r2SCAN+rVV10 with HSE06 band edges gives Al on As's site in monoclinic As2Se3 (P21/c) (on the 4e site with 3 Se neighbours at a mean 2.42 Å, in the growth that favours it most, with chemical potentials relative to the elements of -2.13 eV for Al and 0 eV for As) (remark: not checked against measurements) an energy of formation for net charge 0 with the electron chemical potential at the VBM of 0.76 eV and a defect formation energy with EF halfway between the VBM and CBM of 0.76 eV.
HSE06 gives a substitutional copper impurity at the germanium site in rutile GeO₂ (P4₂/mnm, no. 136) (remark: this charge state isn't settled) a nearest-neighbour Cu–O distance, charge state -2 of 1.97 angstrom and an off-centre displacement of the Cu atom at charge -2 of 0.00 angstrom.
r2SCAN with spin–orbit coupling + Boltzmann transport with a constant mean free path gives Ba₂Bi₃ (Immm, no. 71) (r2SCAN structure, axes a < b < c) (remark: not checked against measurements; without dispersion, so weakly bound layers or chains may lie too far apart) a transverse orbital magnetoresistance Δρ/ρ at Bλ = 100 T nm (averaged over three axes) of 1.1 %, a transverse orbital magnetoresistance Δρ/ρ at Bλ = 1000 T nm (averaged over three axes) of 28 %, a longitudinal Lorentz-force magnetoresistance Δρ/ρ0 (three-axis mean, B × mean free path = 100 T nm) of 0.61 % and a longitudinal Lorentz-force magnetoresistance Δρ/ρ0 (three-axis mean, B × mean free path = 1000 T nm) of 13 %.
rev-vdW-DF2 gives an ordered monolayer of the carboxylic acid C13H26O2 (R-COOH → RCOO* + ½ H2, R = dodecyl) on bare (0001)-oriented ruthenium surface (4.54 molecules per nm², 2 per cell) (remark: this kind of calculation missed its lab check; such tilts were far too large) an average inclination of the tails to the substrate normal of 38.5 degrees.